When tetragonal hafnium titanium silicide HfTi<sub>2</sub>Si<sub>2</sub> in I4/mmm, #139 (-1.2% biaxial strain in the (110) plane) is calculated with PBE, the lattice parameter a is 3.789 Å, the cell length c is 11.37 Å, the ρ<sub>calc</sub> is 6.725 g/cm3, the ⟨d<sub>NN</sub>⟩ is 2.505 Å, the d<sub>min</sub>(Ti–first shell) is 2.549 Å and the maximum first-shell Ti–neighbour separation r<sub>max</sub> is 2.709 Å.
We ran PBE on rhombohedral tantalum niobium molybdenum carbide Ta<sub>2</sub>Nb<sub>2</sub>MoC<sub>5</sub> in R-3m, #166 and found that its lattice parameter a is 3.152 Å, its cell length c is 38.62 Å, its ρ<sub>calc</sub> is 10.55 g/cm3, its ⟨d<sub>NN</sub>⟩ is 2.224 Å, its d<sub>min</sub>(Mo–first shell) is 2.205 Å and its maximum first-shell Mo–neighbour separation r<sub>max</sub> is 2.205 Å.
When tetragonal ordered Hf<sub>0.5</sub>Zr<sub>0.5</sub>O<sub>2</sub> in P-4m2, #115 is calculated with PBE, the lattice parameter a is 3.608 Å, the cell length c is 5.260 Å, the ρ<sub>calc</sub> is 8.091 g/cm3 and the ⟨d<sub>NN</sub>⟩ is 2.073 Å.
We ran PBE+D3(BJ) on BiSb3Te6 in R3m (-3% biaxial strain in the (0001) plane) and found that its lattice parameter a is 4.174 Å, its cell length c is 61.65 Å, its ρ<sub>calc</sub> is 7.176 g/cm3, its ⟨d<sub>NN</sub>⟩ is 3.023 Å, its d<sub>min</sub>(Bi–first shell) is 3.037 Å and its maximum first-shell Bi–neighbour separation r<sub>max</sub> is 3.212 Å.
In the lab, Y2Ru2O7 (Fd-3m) shows a = 10.143 Å (pyrochlore, neutron powder diffraction). We ran LDA on Y2Ru2O7 in Fd-3m and found that its lattice parameter a is 9.982 Å, its ρ<sub>calc</sub> is 6.570 g/cm3 and its ⟨d<sub>NN</sub>⟩ is 2.012 Å.
We ran PBE+D3(BJ) on monoclinic ordered PtS<sub>0.5</sub>SeTe<sub>0.5</sub> in Pm, #6 (-3.6% biaxial strain in the (100) plane) and found that its lattice parameter a is 5.233 Å, its cell parameter along the b axis is 3.655 Å, its cell length c is 6.323 Å, its ρ<sub>calc</sub> is 9.721 g/cm3, its ⟨d<sub>NN</sub>⟩ is 2.467 Å and its d<sub>min</sub>(Pt–first shell) is 2.369 Å.
When cubic KCaWNbO₆ in F4̄3m, no. 216 (at p = 2.5 GPa) is calculated with r²SCAN, the lattice parameter a is 7.905 Å, the ρ<sub>calc</sub> is 6.076 g/cm3, the ⟨d<sub>NN</sub>⟩ is 2.127 Å, the d<sub>min</sub>(W–first shell) is 1.954 Å, the maximum first-shell W–neighbour separation r<sub>max</sub> is 1.954 Å and the volumetric change is -1.180 %.
In experiments on unstrained ZnS (phase not stated), the density is 4.1 g/cm³. In experiments on unstrained ZnS (wurtzite 10H, P63mc), a = 3.824, c = 31.2 Å. When 10H-zinc monosulfide (-1.6% biaxial strain in the (0001) plane) is calculated with r²SCAN, the lattice parameter a is 3.748 Å, the cell length c is 31.43 Å, the ρ<sub>calc</sub> is 4.232 g/cm3, the ⟨d<sub>NN</sub>⟩ is 2.313 Å, the d<sub>min</sub>(S–first shell) is 2.312 Å and the maximum first-shell S–neighbour separation r<sub>max</sub> is 2.330 Å.
When tetragonal Ni<sub>4</sub>MnCu<sub>3</sub> intermetallic in I4/mmm, #139 is calculated with PBE, the lattice parameter a is 5.118 Å, the cell length c is 7.013 Å, the ρ<sub>calc</sub> is 8.685 g/cm3 and the ⟨d<sub>NN</sub>⟩ is 2.519 Å.
We ran PBE on Sr2HfRuO6 in P4/mmm and found that its lattice parameter a is 4.059 Å, its cell length c is 8.108 Å, its ρ<sub>calc</sub> is 6.846 g/cm3 and its ⟨d<sub>NN</sub>⟩ is 2.174 Å.
Experimentally, unstrained TiO2 (anatase, I41/amd) has a = 3.785, c = 9.514 Å and a density of 3.9 g/cm³. When anatase TiO2 in I41/amd (-3% biaxial strain in the (110) plane) is calculated with PBEsol, the lattice parameter a is 3.780 Å, the cell length c is 9.277 Å, the ρ<sub>calc</sub> is 4.009 g/cm3, the ⟨d<sub>NN</sub>⟩ is 1.924 Å, the d<sub>min</sub>(Ti–first shell) is 1.924 Å and the maximum first-shell Ti–neighbour separation r<sub>max</sub> is 1.961 Å.
We ran PBEsol on rhombohedral ordered Sc<sub>0.6</sub>Al<sub>0.4</sub>N in R-3m, #166 (-1% uniaxial strain along [0001]) and found that its lattice parameter a is 3.059 Å, its cell length c is 36.96 Å, its ρ<sub>calc</sub> is 4.306 g/cm3, its ⟨d<sub>NN</sub>⟩ is 2.141 Å, its d<sub>min</sub>(Al–first shell) is 2.085 Å and its maximum first-shell Al–neighbour separation r<sub>max</sub> is 2.106 Å.
When rhombohedral manganese iron telluride Mn<sub>2</sub>FeTe<sub>3</sub> in R-3c, #167 is calculated with PBEsol, the lattice parameter a is 7.105 Å, the cell length c is 15.63 Å, the ρ<sub>calc</sub> is 7.999 g/cm3, the ⟨d<sub>NN</sub>⟩ is 2.631 Å, the d<sub>min</sub>(Te–first shell) is 2.680 Å and the maximum first-shell Te–neighbour separation r<sub>max</sub> is 2.739 Å.
When Ba2TiTaO6 in P4/mmm (+1.6% uniaxial strain along [001]) is calculated with r²SCAN, the lattice parameter a is 4.038 Å, the cell length c is 8.252 Å, the ρ<sub>calc</sub> is 7.399 g/cm3, the ⟨d<sub>NN</sub>⟩ is 2.177 Å, the d<sub>min</sub>(O–first shell) is 2.019 Å and the maximum first-shell O–neighbour separation r<sub>max</sub> is 2.103 Å.
When rhombohedral LaSb<sub>2</sub>FeO<sub>6</sub> in R3, #146 is calculated with PBEsol, the lattice parameter a is 5.955 Å, the ρ<sub>calc</sub> is 6.080 g/cm3 and the ⟨d<sub>NN</sub>⟩ is 2.054 Å.
We ran r²SCAN on tetragonal SnZr<sub>2</sub>CGe<sub>2</sub> in I-4m2, #119 and found that its lattice parameter a is 4.027 Å, its cell length c is 17.53 Å, its ρ<sub>calc</sub> is 5.355 g/cm3, its ⟨d<sub>NN</sub>⟩ is 2.412 Å, its d<sub>min</sub>(Ge–first shell) is 2.615 Å and its maximum first-shell Ge–neighbour separation r<sub>max</sub> is 2.706 Å.
When tetragonal ordered SrHf<sub>0.5</sub>Ti<sub>0.5</sub>O<sub>3</sub> in P4/mmm, #123 (+4.5% biaxial strain in the (110) plane) is calculated with PBEsol, the lattice parameter a is 5.715 Å, the cell length c is 4.200 Å, the ρ<sub>calc</sub> is 6.037 g/cm3, the ⟨d<sub>NN</sub>⟩ is 2.170 Å, the d<sub>min</sub>(Sr–first shell) is 2.857 Å and the maximum first-shell Sr–neighbour separation r<sub>max</sub> is 2.959 Å.
Experiment gives Fe2O3 (hematite, R-3c) a = 5.035 Å (powder, natural sample, XRD Rietveld refinement). We ran r²SCAN on hematite (diiron trioxide) (no spin) (remark: doubtful) and found that its lattice parameter a is 4.715 Å, its cell length c is 13.29 Å and its ⟨d<sub>NN</sub>⟩ is 1.866 Å.
We ran PBEsol on orthorhombic ordered Ga<sub>1.5</sub>Al<sub>0.5</sub>NP in Cmm2, #35 and found that its lattice parameter a is 7.012 Å, its cell parameter along the b axis is 7.037 Å, its cell length c is 4.936 Å, its ρ<sub>calc</sub> is 4.447 g/cm3, its ⟨d<sub>NN</sub>⟩ is 2.070 Å and its d<sub>min</sub>(N–first shell) is 1.953 Å.
When monoclinic Li<sub>2</sub>N<sub>2</sub>S<sub>3</sub>O<sub>3</sub> in C2, #5 (+1% uniaxial strain along [100]) is calculated with LDA, the lattice parameter a is 9.300 Å, the cell parameter along the b axis is 5.103 Å, the cell length c is 6.204 Å, the ρ<sub>calc</sub> is 2.445 g/cm3, the ⟨d<sub>NN</sub>⟩ is 1.529 Å and the d<sub>min</sub>(Li–first shell) is 1.989 Å.
We ran PBE on hexagonal magnesium manganese boride MgMnB in P6<sub>2</sub>22, #180 and found that its lattice parameter a is 5.204 Å and its cell length c is 9.212 Å.
When ZrTiSi2 in P21/m (+1% biaxial strain in the (100) plane) is calculated with PBE, the lattice parameter a is 5.156 Å, the cell parameter along the b axis is 3.761 Å, the cell length c is 6.879 Å, the ρ<sub>calc</sub> is 4.863 g/cm3, the ⟨d<sub>NN</sub>⟩ is 2.561 Å and the d<sub>min</sub>(Ti–first shell) is 2.631 Å.
When trigonal Gd<sub>6</sub>CdSi<sub>2</sub>Te<sub>14</sub> in P3, #143 is calculated with PBE+U, the lattice parameter a is 11.24 Å and the cell length c is 6.521 Å.
When monoclinic ordered Ta<sub>0.5</sub>Nb<sub>0.5</sub>Sb in Pc, #7 is calculated with PBEsol, the lattice parameter a is 5.232 Å, the cell parameter along the b axis is 5.232 Å, the cell length c is 6.585 Å, the ρ<sub>calc</sub> is 10.39 g/cm3 and the ⟨d<sub>NN</sub>⟩ is 2.770 Å.